Formula; Space group; System; Method; Remark; Result
gaseous TaCl4I; -; name: tetrachloroiodotantalum; ωB97X-D3(BJ); -; "Hirshfeld charge q(Ta) 0.54 e; lowest Hirshfeld (stockholder) charge at any one chlorine centre -0.15 e; highest Hirshfeld charge on any Cl atom -0.10 e; Hirshfeld charge q(I) -0.04 e"
dissociative (e,2e) ionization of gas-phase ZrCl2(NH2)2 to NH2⁺ and neutral ZrCl2(NH2); -; -; CCSD(T)//ωB97X-D3(BJ); not checked against measurements; thermochemical onset at 0 K 15.37 eV
Cu; Fm-3m, no. 225; cleavage along a (111) plane doped with Ru at Cu sites, 4.52 Ru per nm² or 1 per 4 primitive cells of the plane, neutral cell, cut between atomic planes 2.06 Å apart; r2SCAN meta-GGA; -; "normal traction T_n at rigid opening δ = 0.25 Å 21.0 GPa; normal traction T_n at rigid opening δ = 0.45 Å 24.8 GPa; normal traction T_n at rigid opening δ = 0.65 Å 23.0 GPa; normal traction T_n at rigid opening δ = 0.9 Å 19.1 GPa; normal traction T_n at rigid opening δ = 1.4 Å 11.1 GPa; normal traction T_n at rigid opening δ = 2.2 Å 4.01 GPa"
CH3O_ads → CH3_ads + O_ads on silicon-terminated Mo3Si(110); -; -; r2SCAN+rVV10//rev-vdW-DF2; the same calculation in rev-vdW-DF2 missed its lab check; activation energy (E_a) relative to the adsorbed reactant state 1.76 eV
bare (101)-oriented anatase TiO2 substrate; -; ordered monolayer of the alcohol C18H38O (R-OH → RO* + H*, R = octadecyl, H* on a surface anion), 5.17 molecules per nm², 2 per cell; rev-vdW-DF2; protons moved, so the layer isn't quite the equation's product; "number of gauche torsions along the tails, N_g 0 per cell; average number of bonds to the surface 1 per molecule; average length of the bonds between the molecule's oxygen and surface titanium 2.07 Å"
fourth transition state in the aqueous cleavage of the Si-O bond of SiF3-OB(OH)3⁻ (a cluster model of borosilicate glass) by HF2⁻; -; "3 further explicit waters, etchant at 1 mol/L, associative path; at this point: Si-O breaks"; ωB97M-V/SMD//B3LYP-D4; continuum solvation is poor at so high a charge; "WBI(Si–O_leaving) 0.07; IAO atomic charge at the Si centre 2.02 e; IAO atomic charge on the departing O atom -0.80 e"
originally clean (10-10) surface of β-Si3N4 after replacement of 2 N with 3 O per site at a site density of 3.0 nm⁻²; -; reaction 2 N(surface) + 3 H2O(g) → 3 O(surface) + 2 NH3(g), 1.32 nm² cell; r2SCAN+rVV10; "not checked against measurements; a rebuilt layer, which a real surface needn't reach; this coverage is unstable against its neighbours, or a lower structure was missed"; "mean ΔE_rxn from zero up to this coverage -6.39 eV; mean differential reaction energy over the coverage step from 2.3 per nm² to this coverage -4.04 eV"
single Cu atom adsorbed on Ta(110) at a biaxial strain of −1.5%; -; -; r2SCAN+rVV10; not checked against measurements; minimum activation energy for surface diffusion by hopping 0.302 eV